First-principles data

- clean w-ZnO(10-10), ligand transfer O* + NbF5 → O-NbF4* + F*, which hands F to a top Zn atom (originally bonded to 3 O), 1.34 nm² cell: r2SCAN+rVV10 interatomic F-Zn distance in the activated complex (bond made by the reaction) 1.82 Å, interatomic Nb-O distance in the activated complex (bond made by the reaction) 1.90 Å, Nb-F separation at the saddle point (bond broken in the reaction) 3.05 Å, lower limit of the imaginary vibrational frequency at the transition state 90 cm-1